formula, space group, case, functional, substitution energy [eV]
Pt3Al, P4/mbm, "Ru substituting for Pt (site 1 of 3), 1 in 24", PET-OMat-S (machine-learned potential), 1.08